Calculated properties

Formula; Symmetry; System; Theory; Calculated widest gap near the Fermi level [eV]; Calculated gap between filled and empty levels [eV]
BiLa2O5; P1; point defect O_i^×, simulation box of 32 atoms; PBEsol0; 3.154; 3.154